Simulation summary

Compound & Symmetry & Case & Functional & Remark & Result & lab value \\
\hline
trigonal HgCdTe$_{2}$ & P3m1 & +1.2% [1-100] uniaxial strain & Stillinger-Weber (force field) & - & strain-induced change in total energy 0.721 meV per atom; applied uniaxial stress (σ > 0 for tension) 0.559 GPa & - \\
Ca4Mg7Zn & Amm2 & - & MACE-MPA-0 (machine-learned potential) & - & E$_{form}$ -0.13 eV/atom & - \\
ScGaN2 & P3m1 & +4.5% biaxial strain in the (11-20) plane & GW (G₀W₀@PBE) & - & calculated energy gap 2.65 eV & - \\
orthorhombic Al$_{2}$InP$_{2}$As & Imm2 & - & PBEsol & doubtful & one-third of the trace of the high-frequency dielectric tensor 9.710; mean long-wavelength refractive index 3.116 & - \\
BiPd & P63/mmc & +1.6% uniaxial strain along [1-100] & RPBE & - & mean density of states in a window of roughly ±0.2 eV centred on E$_{F}$ 0.484 states/eV per atom; mean Fermi velocity ⟨v$_{F}$⟩ 8.484 10⁵ m/s & - \\
tetragonal MgKSb & P4/nmm & using the KMgBi cell parameters & PBEsol & doubtful & polycrystalline longitudinal sound velocity 3.404 km/s; speed of sound (shear waves, polycrystal) 2.095 km/s; Debye temperature derived from elastic moduli 214.9 K & - \\
rhombohedral Pd$_{3}$CoSi$_{8}$ & R-3m & - & PET-OMat-S (machine-learned potential) & doubtful: it relaxed to a cell whose proportions differ from the given one's by over 8% & E$_{form}$ -0.28 eV/atom & - \\
CuMnSeTe & Fmm2 & - & LDA & not the ground state; doubtful & mean density of states in a window of roughly ±0.4 eV centred on E$_{F}$ 0.729 states/eV per atom & - \\
monoclinic AlSc$_{3}$Y$_{2}$N$_{6}$ & Cm & - & rev-vdW-DF2 & - & directional harmonic mean hole mass ⟨1/m$_{h}$*⟩⁻¹ 0.517 m_e & - \\
defect chalcopyrite zinc indium telluride & - & P = 3 GPa & PBEsol & - & lowest optical-branch frequency at the BZ center (negative for an imaginary mode) 45.92 cm⁻¹ & - \\
tetragonal ZnAgMn$_{6}$N$_{2}$ & P4/mmm & +3% [110] uniaxial strain & LDA & - & net spin moment 0.88 μ_B/atom & - \\
CsGeI2Br & Pmmm & -2% uniaxial strain along [100] & PBE & - & longest Br–X distance (X = first-shell neighbor) 2.767 Å; average transverse strain 0.360 % & - \\
Hf2V2Si3Ge & Pm & +2.4% biaxial strain in the (001) plane, other dimensions held & r2SCAN & doubtful & strain-induced change in total energy 19.79 meV per atom & - \\
SrRu2As2 & I4/mmm & - & WC & - & mean density of states in a window of roughly ±0.2 eV centred on E$_{F}$ 0.344 states/eV per atom & - \\
trigonal elemental selenium (Se) & P3$_{1}$21 & - & LDA & - & lowest optical-branch frequency at the BZ center (negative for an imaginary mode) 135.6 cm⁻¹ & - \\
nickel (Ni) & - & - & PBE & - & mean nearest-neighbour (NN) spacing 2.489 Å; a-axis length 3.520 Å; mean distance d$_{avg}$ of the 12 nearest atoms from the Ni site 2.489 Å & a = 3.524 Å (fcc) \\
Mg3SSeTe & Imm2 & - & PBEsol & - & E$_{form}$ -1.12 eV/atom & - \\
rhombohedral BiCo$_{3}$InS$_{2}$ & R-3m & - & PBEsol & - & mean density of states in a window of roughly ±0.2 eV centred on E$_{F}$ 0.492 states/eV per atom; spin polarization near the Fermi level 28.58 %; maximum local spin moment 0.289 μ_B & - \\
Na2GeO3 & Cmc21 & - & LDA & doubtful: it includes the strain energy of another functional's geometry & E$_{form}$ -2.02 eV/atom & - \\
trigonal Pd$_{2}$Te$_{2}$SeS & P3m1 & P3m1-ordered, unlike-pair fraction 38% & LDA & - & E$_{form}$ -0.37 eV/atom & - \\
ilmenite-type magnesium metastannate & R-3 & - & SevenNet-l3i5 (machine-learned potential) & - & mean atomic volume 11.7 Å³/atom & - \\
rhombohedral Ta$_{2}$AgLiO$_{6}$ & R32 & ε$_{biax}$ = +3% in the (0001) plane & PET-OMat-S (machine-learned potential) & - & strain-induced change in total energy 13.82 meV per atom; mean in-plane normal stress in the tension-positive convention 5.938 GPa & - \\
PtMoTe4 & P2/m & at 1 GPa & rev-vdW-DF2 & - & a-axis length 5.727 Å; length of lattice vector b 3.734 Å; length of lattice vector c 7.105 Å; ρ 8.766 g/cc; mean nearest-neighbour (NN) spacing 2.709 Å; mean distance d$_{avg}$ of the 3 nearest atoms from the Te site 2.722 Å & - \\
orthorhombic CoCeCaO$_{4}$ & Aem2 & - & PBEsol & doubtful & mean density of states in a window of roughly ±0.4 eV centred on E$_{F}$ 0.809 states/eV per atom; spin polarization near the Fermi level 29.92 % & - \\
InSb$_{3}$Se$_{3}$Te$_{3}$ & - & two-dimensional crystal, using the BiSb$_{3}$Se$_{3}$Te$_{3}$ cell parameters & rVV10 & doubtful & ionization potential (IP) 5.44 eV & - \\
rhombohedral In$_{5}$Sb$_{4}$Bi & R3m & - & HSE03 & - & calculated energy gap 0.00 eV & - \\
Mo$_{2}$SSe$_{3}$ & - & two-dimensional crystal, +1% in-plane uniaxial strain perpendicular to the shortest lattice vector & PBE & - & strain-induced change in total energy 1.024 meV per atom; in-plane uniaxial stress (+ tensile, − compressive) 1.034 N/m & - \\
trigonal TiZrHfN$_{3}$ & P3m1 & ε$_{biax}$ = -1.5% in the (0001) plane & vdW-DF2 & doubtful: the k-mesh, or the interpolation on it, may be too coarse & mean density of states in a window of roughly ±0.2 eV centred on E$_{F}$ 0.341 states/eV per atom & - \\
rutile tungsten(IV) oxide & - & - & PET-MAD-S 1.6 (machine-learned potential) & without LO-TO splitting & maximum zone-center phonon frequency (no LO-TO splitting) 745 cm⁻¹ & - \\
Cd4Zn2S3Se3 & P3m1 & +1.5% biaxial strain in the (0001) plane & PBE & - & a-axis length 4.230 Å; length of lattice vector c 20.41 Å; ρ 4.797 g/cc; mean nearest-neighbour (NN) spacing 2.534 Å; shortest S–X distance (X in the first shell) 2.359 Å; longest S–X distance (X = first-shell neighbor) 2.583 Å & - \\
AuCuBrI & P3m1 & - & PET-MAD-S 1.6+D3(BJ) (machine-learned potential) & - & lowest optical-branch frequency at the BZ center (negative for an imaginary mode) -72.06 cm⁻¹ & - \\
monoclinic Zn$_{2}$CdMgO$_{4}$ & Cm & +3% [010] uniaxial strain & PBEsol & - & longest Zn–X distance (X = first-shell neighbor) 2.033 Å; average transverse strain -1.170 % & - \\